Computed values

We ran r²SCAN on C impurity at the (11-24) symmetric tilt boundary with [1-100] tilt axis in hexagonal close-packed Ru (area per solute atom of 0.65 nm²) (remark: not checked against measurements; the host has moments that may be an artifact) and found that its interstitial-solute surface segregation energy, bulk Ru reference, as-cleaved solute position (negative for favorable segregation) is -1.68 eV.